DFT results

compound  space group  system  method  result
HfAl2BaO6  Imm2, No. 44  on the lattice of SrAl2HfO6  PBE  average distance from each atom to its closest neighbor 1.972 Å; mean distance between the barium site and the 5 closest atoms 2.549 Å
K6CTe  P-6m2, No. 187  on the lattice of K6CSe  PBEsol  average distance from each atom to its closest neighbor 3.078 Å; mean distance between the tellurium site and the 5 closest atoms 3.328 Å
vanadium disulfide  -  two-dimensional crystal, +3% uniaxial strain in its plane, at right angles to a shortest lattice vector, other dimensions held  PBEsol  average distance from each atom to its closest neighbor 2.341 Å; thickness between the outermost atoms 2.940 Å; d_min(S–first shell) 2.341 Å; d_max from S to its first coordination shell 2.360 Å
TaWS4  -  two-dimensional crystal, on the lattice of WVS4  PBE  average distance from each atom to its closest neighbor 2.422 Å; thickness between the outermost atoms 3.197 Å; mean distance between the tantalum site and the 6 closest atoms 2.447 Å